Simulation summary

With r²SCAN+rVV10, we obtain for K2NpSe3 (C2/m, monoclinic) a volume of 30.4 Å³/atom.

Calculations on Ba3Zn2Si4 (C2/m, monoclinic) with DFT-r2SCAN yield a volume of 26.2 Å³/atom.

Calculations on TiV4Ga (Cmmm) with DFT-r2SCAN yield a volume of 14.5 Å³/atom.

Calculations on Cs2Li2PbBr6 (C2/m, monoclinic) with r²SCAN+rVV10 yield a volume of 36.2 Å³/atom.

With DFT-r2SCAN, we obtain for FeNi6Rh2 (C2/m) a volume of 11.6 Å³/atom.

With DFT-r2SCAN, we obtain for YPd9Zn2 (P4/mmm, tetragonal) a volume of 15.4 Å³/atom.

With r²SCAN+U+rVV10, we obtain for CsPb2NiCl8 (P-1) a volume of 27.8 Å³/atom.

Calculations on Rb2InPuCl6 (P2_1/c, monoclinic) with r²SCAN+U yield a volume of 34.3 Å³/atom.

With DFT-r2SCAN, we obtain for Pd2AuF8 (C2/m, monoclinic) a volume of 14.3 Å³/atom.

Calculations on Cr3AlC2 (P63/mmc) with DFT-r2SCAN yield a volume of 10.9 Å³/atom.

Calculations on NaBiSi2O6 (C2/c, monoclinic) with DFT-r2SCAN yield a volume of 12.6 Å³/atom.

Calculations on BaPd3P (P4/nmm, tetragonal) with DFT-r2SCAN yield a volume of 19.7 Å³/atom.